According to r2SCAN, HgCu₂GeSe₂Te₂ in Amm2 (+1.2% uniaxial strain along [100]) has a longest Cu bond length in the first coordination shell of 2.580 angstrom and a mean lateral strain ε_lat of -0.407 %. According to r2SCAN, CuCaO₂ in P2₁/m (at 6 GPa) has a longest Cu bond length in the first coordination shell of 1.862 angstrom and a dilatation ΔV/V of -6.372 %. According to r2SCAN, Cu₄Pd₈Sc₃Y in Immm (+1.5% uniaxial strain along [001]) has a longest Cu bond length in the first coordination shell of 3.007 angstrom and a mean lateral strain ε_lat of -0.498 %. According to r2SCAN, RuCuAl4 in C2/m (-3% uniaxial strain along [100]) has a longest Cu bond length in the first coordination shell of 3.204 angstrom and a mean lateral strain ε_lat of 1.071 %. According to HSE06, ZnCu₂GeS₂Te₂ in C2 (-1.2% biaxial strain in the (001) plane) has a longest Cu bond length in the first coordination shell of 2.300 angstrom and a strain component in the direction normal to (001) of 1.147 %. According to PBEsol, IrNi4CuAl4 in Cm (+1.5% biaxial strain in the (100) plane) has a longest Cu bond length in the first coordination shell of 2.728 angstrom and a strain component in the direction normal to (100) of -1.477 %. According to HSE06, CdCu₂SiSe₂Te₂ in Fmm2 has a longest Cu bond length in the first coordination shell of 2.579 angstrom. At the r2SCAN level, epsilon1-Cu3Ge in Pmmn (+2% uniaxial strain along [100]) shows a longest Cu bond length in the first coordination shell of 2.648 angstrom and a mean lateral strain ε_lat of -0.647 %. According to PBEsol, CrCo₂CuO₄ in C2/m (+1.6% biaxial strain in the (001) plane) has a longest Cu bond length in the first coordination shell of 1.896 angstrom and a strain component in the direction normal to (001) of -1.605 %. At the PBEsol level, Cu₅AgNi₂ in C2/m (-2% biaxial strain in the (010) plane) shows a longest Cu bond length in the first coordination shell of 2.623 angstrom and a strain component in the direction normal to (010) of 2.113 %. According to r2SCAN, Al₅Cu₄Rh in C2/m (+4.5% biaxial strain in the (010) plane) has a longest Cu bond length in the first coordination shell of 2.983 angstrom and a strain component in the direction normal to (010) of -3.072 %. According to r2SCAN, In2Cu3SnSb3 in Cm (+3% uniaxial strain along [010]) has a longest Cu bond length in the first coordination shell of 2.980 angstrom and a mean lateral strain ε_lat of -1.404 %.